Computed values

crystal  symmetry  case  method  remark  E_form [eV per atom]
Ag2TiTe3  Cmc21  -  SevenNet-0 (machine-learned potential)  -  -0.27
BaMg6Ag4  P-6m2  -  PBEsol  -  -0.19
YHBrI  P-3m1  sheet, 1L  r²SCAN+D3(BJ)  -  -1.70
KZrO3  C2/m  -  MACE-MPA-0+D3(BJ) (machine-learned potential)  -  -2.67
Mn3SiC  I4/mcm  -  BEEF-vdW  doubtful: it includes the strain energy of another functional's geometry  -0.25
CoPdAu2Sn4  C2/m  -  BLYP  doubtful: it includes the strain energy of another functional's geometry  -0.08
LaNi2SnP  P4/nmm  -  vdW-DF-cx  doubtful: it includes the strain energy of another functional's geometry  -0.76
HgTeCl  P-1  -  r²SCAN+D3(BJ)+SOC  -  -0.51
Ca2LaInSe4  P2/m  -  HSE06  -  -1.80
Ir2Zn2B  P4/mbm  -  r²SCAN  -  -0.30
SrGa2B2O7  R32  -  PBEsol  -  -2.38
Nb2Rh  I4/mcm  -  HSE06  doubtful: it includes the strain energy of another functional's geometry  -0.37